Calculated properties

Compound, Symmetry, Functional, E_form [eV per atom], experiment
Sc2TlP, R-3m, r2SCAN+rVV10, -1.0, -
GdVO3, Pnma, r2SCAN+U, -3.2, -
Cd2ZnS3, Cc, r2SCAN+rVV10, -0.8, -
Ag2MnSiS4, I-4, r²SCAN, -0.7, -
zircon-type DyAsO4, -, r2SCANh, -2.7, -
SmCrS3, Pnma, r2SCAN+rVV10, -1.8, -
ZnIn2GeP4, I-42m, r2SCAN+rVV10, -0.3, -
Ruddlesden-Popper Ba2SnO4, I4/mmm, r²SCAN, -2.6, -
Co, Fm-3m, OFR2, 0.0, "formation enthalpy 0.11 kcal/mol (β, fcc, 298 K, relative to hexagonal α-Co)"
Ca2Hf3O8, C2/m, r²SCAN, -3.6, -
Sb2S3, R-3m, rev-vdW-DF2, -0.3, Sb2S3 (amorphous): formation enthalpy -147 kJ/mol (298 K)
Li2AgGa, F-43m, r²SCAN, -0.3, -
Ca3Pr2Pb4, P2_1/c, r²SCAN, -0.8, -
HfTe3, P2_1/m, r2SCAN+D4, -0.7, -
L12 Fe3Ga, Pm-3m, r²SCAN, -0.1, -
perovskite RbMnF3, Pm-3m, r2SCAN+rVV10, -3.0, -
K4OBr2, I4/mmm, r²SCAN, -1.6, -
Ca2Al2S5, P-3m1, r2SCAN+rVV10, -1.7, -
Ba4Au3Ga, Pmm2, r2SCAN+rVV10, -0.7, -
Hf4GaGe, P4/mcc, r²SCAN, -0.6, -
Zr2Co3Ga, P6_3/mmc, r²SCAN, -0.4, -
Ag2ZnSiTeS3, Cm, r²SCAN, -0.5, -
Li2HgSiO4, Pmn2_1, HSE06, -2.0, -
AgCuTiTe3, C2/m, r²SCAN, -0.4, -